DFT results

- substitutional O impurity at a lattice site 0.3 Å beneath the (10-11) surface of Ru, O displaced from the lattice site after relaxation: BEEF-vdW on rescaled rev-vdW-DF2 geometries (remark: the same calculation in rev-vdW-DF2 missed its lab check on pure metals; metastable, as the impurity lies lower away from the site) substitution energy ΔE_sub (O reservoir: H2O gas minus H2, Ru reservoir: solid Ru) 0.84 eV, impurity segregation energy, E(this site) − E(same site type 4.4 Å deep) -3.02 eV
- Mo_Ru defect 0.2 Å beneath the CsCl-type RuSi(110) surface with mixed Ru/Si termination: rev-vdW-DF2 (remark: this method missed its lab check on pure metals) E_sub (Mo replacing Ru, solid Mo and Ru as references) 0.96 eV, impurity segregation energy, E(this site) − E(same site type 4.2 Å deep) -0.14 eV
- Al/Rh-terminated RhAl(110) with one Rh atom 2.3 Å below the surface replaced by C, C displaced from the lattice site after relaxation: r2SCAN+rVV10 on rescaled rev-vdW-DF2 geometries (remark: the same calculation in rev-vdW-DF2 missed its lab check on pure metals; metastable, as the impurity lies over 1 eV lower away from the site) substitution energy of C for Rh (C referenced to gas-phase CH4 minus 2 H2, Rh to solid Rh) 6.79 eV, impurity segregation energy, E(this site) − E(same site type 4.3 Å deep) -0.40 eV
- Cl in place of one N atom in the top plane of the N-terminated ε-TaN(10-11) surface, Cl relaxes off the site: rev-vdW-DF2 (remark: this method missed its lab check on pure metals; metastable, as the impurity lies lower away from the site) substitution energy (Cl taken from gaseous HCl minus ½ H2, N returned to gaseous NH3 minus 3/2 H2) -0.02 eV, impurity segregation energy, E(this site) − E(same site type 4.8 Å deep) -5.71 eV